DFT results

compound & symmetry & case & theory & result \\
\hline
Zn3BeAlAsS4 & C2, No. 5 & phosphorus incorporated on the sulfur sublattice & r2SCAN, against HSE06's band edges & classical carrier capture barrier ΔEb 4.14 eV; peak position of the acceptor luminescence band 2.17 eV \\
Sr5Ga6O14 & P21/c, No. 14 & nitrogen incorporated on the oxygen sublattice & r2SCAN, against HSE06's band edges & classical carrier capture barrier ΔEb 0.48 eV; peak position of the acceptor luminescence band 1.46 eV \\
ordered Hf0.5Zr0.5NI0.5Br0.5 & P2, No. 3 & carbon incorporated on the nitrogen sublattice & r2SCAN+rVV10, against HSE06's band edges & classical carrier capture barrier ΔEb 3.50 eV; peak position of the acceptor luminescence band 1.96 eV \\
Sc4Ti3O12 & P-1, No. 2 & nitrogen incorporated on the oxygen sublattice & r2SCAN, against HSE06's band edges & classical carrier capture barrier ΔEb 0.69 eV \\